Q: What does r²SCAN+rVV10 give for the band of the bend of OH bonded to Si (mixed with the Si-O stretch of OH bonded to Si; motion of the slab's own bonds; the higher in wavenumber of 2 such; 4 modes per cell) at the reacting site before the step O-SiMe3* + Al2Me6 → O-Al2Me5* + SiMe4 (earlier: SiMe3(NMe2) binds at O-H and loses NMe2 as HNMe2) on Q³ α-cristobalite SiO$_2$(101) surface (4.9 SiOH nm⁻²) (cell covering 1.6 square nanometres) (remark: such values missed their lab check in r2SCAN+rVV10)?
A: The harmonic wavenumber (intensity-weighted mean) is 983 cm-1.

Q: What does rev-vdW-DF2 with spin-orbit coupling give for a bilayer of GaSe-type Ga2SeTe (Te-Ga-Ga-Se from the bottom) on ZrSe2 in AbC AccA stacking (sites lettered from the bottom, anions in capitals, strained to a common lattice) (remark: not checked against measurements; rough, as the gap is nearly or fully closed)?
A: The valence band maximum relative to the vacuum above (at Γ) is -5.002 eV, the share of the valence band maximum on layer 1 from the bottom is 1 %, the share of the valence band maximum on layer 2 from the bottom is 99 %, the conduction band minimum relative to the vacuum above (at M) is -5.291 eV, the share of the conduction band minimum on layer 1 from the bottom is 99 % and the share of the conduction band minimum on layer 2 from the bottom is 1 %.

Q: What does r²SCAN give for F on the O site paired with a vacant Ga site (F$_{\mathrm{O}}$–Va$_{\mathrm{Ga}}$) in β-Ga$_2$O$_3$ in C2/m (with the Ga site 4-coordinated by O (⟨d⟩ = 1.84 Å) and the O site 3-coordinated by Ga (⟨d⟩ = 1.91 Å), net spin moment 3 μ_B at q = +1, 2 μ_B at q = 0, q = +1 metastable) (remark: one charge would lose its carrier to a band; this method missed its lab check)?
A: The transition level above valence band (+1/0) is -0.07 eV and the transition level below conduction band (+1/0) is 3.09 eV.

Q: What does rev-vdW-DF2 give for IrCl3 adsorbed on Si-terminated IrSi(011) (axes b < a < c) precovered with 3.8 N(CH3)2 per nm² (1.57 nm² of surface per periodic cell) (remark: this method missed its lab check on clean surfaces; the layer rearranges into a higher form than its reference, and a lower one may exist; an adsorbed state may be short-lived; it may split as it lands; a bond is so stretched that an adsorbate may be little more than its pieces)?
A: The change in adsorption energy from the clean surface (positive if weaker) is 0.61 eV.

Q: What does r²SCAN give for W on the Hf site paired with interstitial H (W$_{\mathrm{Hf}}$–H$_{\mathrm{i}}$) in ordered Hf$_{0.5}$Zr$_{0.5}$O$_2$ in Pc (spin magnetic moments of 1 and 2 μB in charge states 0 and -1, respectively, metastable in charge state -1) (remark: the host also self-traps holes; such energies were too low in their lab check)?
A: The vertical emission energy if radiative (hole capture at charge -1) is 2.15 eV.

Task: estimate the r²SCAN result for Be-substituted 3C-SiC (F-43m) at a doping level of 1.5×10²¹ atoms/cm³ (3.12% of Si lattice positions) (non-SOC calculation, ordered array of charge-neutral dopants, undoped r2SCAN cell parameters, dopant point group 3m) (remark: not checked against measurements; another form is close in energy, and other methods may prefer it; its carriers are neither clearly free nor bound; the valence band edge is ill-defined).
Answer: shift on doping of the lowest level into which the valence band edge splits (minority spin) -0.527 eV, spectral weight of the lowest level into which the valence band edge splits (minority spin) 7 %, shift on doping of the second-lowest level into which the valence band edge splits (minority spin) -0.195 eV, spectral weight of the second-lowest level into which the valence band edge splits (minority spin) 22 %, shift on doping of the third-lowest level into which the valence band edge splits (minority spin) 0.170 eV and spectral weight of the third-lowest level into which the valence band edge splits (minority spin) 59 %

Q: What does r²SCAN give for Sc on the Ga site paired with interstitial F (Sc$_{\mathrm{Ga}}$–F$_{\mathrm{i}}$) in wurtzite GaN in P6$_3$mc (defect charge of -1) (remark: such values missed their lab check, which had only other elements)?
A: The initial-state Ga 2p binding-energy shift from the perfect crystal (mean over 2 atoms 2.5 Å from the defect's centre) is -0.60 eV, the initial-state Ga 2p binding-energy shift from the perfect crystal (mean over 2 atoms 2.7 Å from the defect's centre) is -0.36 eV, the initial-state Ga 2p binding-energy shift from the perfect crystal (one atom 3.5 Å from the defect's centre) is -0.34 eV and the initial-state Ga 2p binding-energy shift from the perfect crystal (one atom 4.1 Å from the defect's centre) is -0.29 eV.

Q: What does RPBE//rev-vdW-DF2 give for ScCp3 adsorbed on Al/Sc-terminated Al3Sc(111) precovered with 6.9 H per nm² (2.03 nm² cell) (remark: the same calculation in rev-vdW-DF2 missed its lab check on clean surfaces; the surface itself rearranges; the search may have missed a lower arrangement of the layer)?
A: The adsorption energy (negative if bound) is 0.09 eV and the change in adsorption energy from the clean surface (positive if weaker) is 0.32 eV.

Task: estimate the HSE06 on r²SCAN geometries result for a recoiling O atom in InGaZnO4 (layered, Ga/Zn-ordered structure, axes b < a < c, bonded to 2 Ga and 2 Zn, 182-atom cell at 0 K, kicked about 3° off the line of one of its bonds, away from that neighbour, 62° from pointing at a bonded neighbour, 102° from the c axis, on a line that passes 1.0 Å from the O atom 4.2 Å ahead, one trajectory after a recoil of 15.7 eV) (remark: not checked against measurements; may be off, as a trajectory didn't conserve energy well; may depend on the k-points and the cell's size).
Answer: potential energy over the perfect crystal's (at the trajectory's highest frame) 11.95 eV

Task: estimate the HSE06 result for a Ga vacancy near the Al$_2$SiO$_5$/GaN(0001) interface (0.8 Å into GaN from interface 1, Ga-face GaN (0001) / Al$_2$SiO$_5$, mixed 3 N, 1 O coordination) (remark: one site in one model).
Answer: net spin moment (charge state -1) 2 μB, shortest distance across the vacancy, O-N (charge state -1) 3.14 Å and largest Hirshfeld spin of one atom, on N (charge state -1) 0.77 μB

Q: What does LDA give for antipolar o-HfO$_2$ (Pbca) with 3.12% anion-site N doping compensated by V_O on 1.56% of O sites (epitaxially constrained to the polar phase's 0% biaxially strained (001) plane, in its own most stable orientation, Hf$_{32}$O$_{61}$N$_2$ cell) (remark: not checked against measurements)?
A: The shortest edge of the pseudocubic cell is 4.980 Å, the middle edge of the pseudocubic cell is 5.011 Å and the longest edge of the pseudocubic cell is 5.178 Å.

Task: estimate the RPBE result for hydrogen solute at the Σ11[1$\bar{1}$0](332) symmetrical tilt grain boundary in face-centered cubic copper (areal solute density 1/1.20 nm⁻²) (remark: only its sign in r2SCAN was checked against measurements).
Answer: Rice-Wang change in the work of separation per solute atom (negative if embrittling) (solute left where the cleavage finds it) -0.48 eV